Computed values

Al2RhRu in P4/mmm, V_Rh^{×} center, relative to the pure elements, supercell of 32 atoms; MACE-MPA-0 (machine-learned potential); defect formation enthalpy ΔHf 2.4 eV
IrO2, (100) film, about 9 Å thick, with Se for the outermost O; r2SCAN+SOC; vacuum work function 5.2 eV
Ni2PtFe in Imma, (110) surface plane, 4.2-Å-thick slab; EAM (force field); E_surf 2.2 J m-2
MnCdCl4 in C2/m; HSE06 hybrid DFT; calculated band-gap energy 4.3 eV
HfTa2O6 in P-3m1, (10-10) surface, 12.6 Å film; RPBE; DOS within ~0.2 eV of EF 0.373 states/eV per atom
orthorhombic nickel germanide in Pnma, (100) surface plane, 5.4-Å-thick slab; GGA-PBE; ⟨dNN⟩ 2.357 Å; distance between the top and bottom atomic planes of the slab 4.885 Å; shortest interatomic distance 2.315 Å
Ti4C3 in C2/m, ε_biaxial = +3%, strain plane (10-10); GGA-PBEsol; unit-cell parameter a 5.826 Å; cell parameter along the b axis 3.623 Å; c lattice constant 8.509 Å
SnMgI5Br, nanosheet; HSE06 hybrid DFT (remark: doubtful); ionisation energy 7.1 eV
SnNiAg2 in P4/nmm, (100) surface plane, 4.2-Å-thick slab; GGA-PBE (remark: doubtful: it includes the strain energy of another functional's geometry); E_surf 0.8 J m-2
MgSiO3 in C2/m, N substituting for O (site 2 of 3), 1 in 18; DFT-LDA; substitution energy 5.9 eV
CdSnPAs in R3m, (11-20) surface, 8.5 Å film; GGA-PBE; electron affinity 4.5 eV
NbTa2K3O9 in P4/mmm, F_i^{×} center, 30 atoms per supercell; optB88-vdW; calculated maximum gap around the Fermi energy 1.115 eV; calculated energy gap between occupied and unoccupied states 1.115 eV
TiO2 in P6222, (10-11) surface, 3.9 Å film; GGA-PBEsol; ionisation energy 7.5 eV [experimental value: TiO2 (phase not stated): ionisation energy = 7.3 eV]
AgPd2AuSn2 in P-3m1; SevenNet-0 (machine-learned potential); second-order elastic constant C11 96.56 GPa; second-order elastic constant C12 99.88 GPa; second-order elastic constant C13 83.36 GPa; second-order elastic constant C33 140.4 GPa; second-order elastic constant C44 -1.59 GPa
Sn3Rb2CsBr9 in P-3m1; HSE06@PBE; calculated band-gap energy 1.0 eV
nickel, (001) surface plane, 15.8-Å-thick slab; DFT-LDA (remark: doubtful: it includes the strain energy of another functional's geometry); E_surf 3.1 J m-2 [experimental value: Ni (Fm-3m): mean surface energy = 2.28 J/m²]